| formula | symmetry | system | method | r2SCAN work of adhesion to Ag(001) [J m-2] |
|---|---|---|---|---|
| Sc3PbN | No. 221 | partner: Ag(001), face: (1 0 0) | DFT-r2SCAN | 1.71 |
| Sc3HgN | No. 221 | partner: Ag(001) | DFT-r2SCAN | 1.72 |
| Hf4TaN4 | I4/m | partner: Ag(001) | DFT-r2SCAN | 1.47 |